Calculations on an O atom (neighbours Ga at 1.83 Å (which has 4 O), Ga at 1.84 Å (4 O), Zn at 2.02 Å (4 O)) in a-Ga-Zn-O (cation ratio Ga:Zn = 2:1) (non-defective cell, melt-quench realization 7, spectrum broadened by 1 eV, photon energies calibrated using the experimental ZnO peak) with r2SCAN with a full core hole (remark: not checked against measurements; a learned potential made the glass) yield a X-ray absorption cross section at the single peak of the oxygen K edge of 1.23 Mb. With LAK with a full core hole on r2SCAN geometries, we obtain for an O atom (neighbours In at 2.13 Å (which has 5 O), In at 2.14 Å (6 O), In at 2.26 Å (5 O)) in amorphous In2O3 (defect-free, quenched sample 5, 1 eV broadening, energy scale calibrated to ZnO's measured peak) (remark: not checked against measurements; a learned potential made the glass) a cross section at the 1st of 3 maxima in the O K-edge NEXAFS spectrum of 0.87 Mb, an O K-edge XANES peak height (absolute cross section, 2nd of 3 peaks) of 0.72 Mb and an oxygen K-edge X-ray absorption cross section at peak 3 of 3 of 0.39 Mb. With r2SCAN with a full core hole, we obtain for an O atom (neighbours Ga at 1.86 Å (which has 4 O), Zn at 1.99 Å (5 O), Zn at 2.06 Å (5 O), In at 2.34 Å (6 O)) in amorphous InGaZnO4 of low density (5.24 g/cm³) (defect-free, quenched sample 5, 1 eV broadening, energy scale calibrated to ZnO's measured peak) (remark: not checked against measurements; a learned potential made the glass) a cross section at the 1st of 2 maxima in the O K-edge NEXAFS spectrum of 1.10 Mb and an O K-edge XANES peak height (absolute cross section, 2nd of 2 peaks) of 0.89 Mb. Calculations on an O atom (of a hydroxyl; neighbours Ga at 1.85 Å (which has 4 O), In at 2.20 Å (6 O); H at 1.003 Å; 1.0 Å from the defect) at interstitial H (charge +1; as a hydroxyl; nearest metals Ga at 2.4 Å, Ga at 2.5 Å, In at 2.6 Å, Ga at 2.9 Å and In at 3.3 Å) in a-In-Ga-O (cation ratio In:Ga = 1:2) (1 eV line broadening, absolute energy scale set by the measured peak of ZnO) with r2SCAN with half a core hole (remark: not checked against measurements; a learned potential made the glass; includes a lasting rearrangement of the glass) yield a cross section at the 1st of 4 maxima in the O K-edge NEXAFS spectrum of 0.79 Mb, an O K-edge XANES peak height (absolute cross section, 2nd of 4 peaks) of 0.94 Mb, an oxygen K-edge X-ray absorption cross section at peak 3 of 4 of 1.20 Mb and an O K-edge NEXAFS peak height (absolute cross section, 4th of 4 peaks) of 1.20 Mb. With r2SCAN with half a core hole, we obtain for an O atom (of a hydroxyl; neighbours Zn at 1.87 Å (which has 4 O), Zn at 1.93 Å (4 O); H at 0.972 Å; 0.97 Å from the defect) at interstitial H (charge +1; as a hydroxyl; nearest metals Zn at 2.4 Å, Zn at 2.5 Å, Ga at 2.6 Å, Zn at 2.7 Å and Ga at 3.4 Å) in a-Ga-Zn-O (cation ratio Ga:Zn = 1:2) (1 eV line broadening, absolute energy scale set by the measured peak of ZnO) (remark: not checked against measurements; a learned potential made the glass; includes a lasting rearrangement of the glass) a X-ray absorption cross section at the single peak of the oxygen K edge of 1.59 Mb. With r2SCAN with a full core hole, we obtain for an O atom (of a hydroxyl; neighbours Ga at 1.90 Å (which has 4 O), Ga at 2.06 Å (5 O); H at 0.977 Å; 0.98 Å from the defect) at interstitial H (charge +1; as a hydroxyl; nearest metals Ga at 2.4 Å, Ga at 2.6 Å, Ga at 2.9 Å, Ga at 2.9 Å and In at 3.1 Å) in a-In-Ga-O (cation ratio In:Ga = 1:5) (1 eV line broadening, absolute energy scale set by the measured peak of ZnO) (remark: not checked against measurements; a learned potential made the glass; includes a lasting rearrangement of the glass) a X-ray absorption cross section at the single peak of the oxygen K edge of 1.47 Mb. With r2SCAN with a full core hole, we obtain for an O atom (neighbours Ga at 1.82 Å (which has 4 O), Ga at 1.89 Å (5 O), Zn at 1.97 Å (5 O)) in a-In–Ga–Zn–O with cation ratio In:Ga:Zn = 1:3:2 (non-defective cell, melt-quench realization 6, spectrum broadened by 1 eV, photon energies calibrated using the experimental ZnO peak) (remark: not checked against measurements; a learned potential made the glass) a cross section at the 1st of 3 maxima in the O K-edge NEXAFS spectrum of 1.25 Mb, an O K-edge XANES peak height (absolute cross section, 2nd of 3 peaks) of 0.51 Mb and an oxygen K-edge X-ray absorption cross section at peak 3 of 3 of 0.63 Mb. With r2SCAN with a full core hole, we obtain for an O atom (neighbours Ga at 1.87 Å (which has 4 O), In at 2.10 Å (6 O), In at 2.13 Å (6 O)) in amorphous In-Ga oxide (In:Ga = 2:1) (defect-free, quenched sample 5, rearranged to a lower form, 1 eV broadening, energy scale calibrated to ZnO's measured peak) (remark: not checked against measurements; a learned potential made the glass) a cross section at the 1st of 4 maxima in the O K-edge NEXAFS spectrum of 0.97 Mb, an O K-edge XANES peak height (absolute cross section, 2nd of 4 peaks) of 0.89 Mb, an oxygen K-edge X-ray absorption cross section at peak 3 of 4 of 0.90 Mb and an O K-edge NEXAFS peak height (absolute cross section, 4th of 4 peaks) of 0.58 Mb.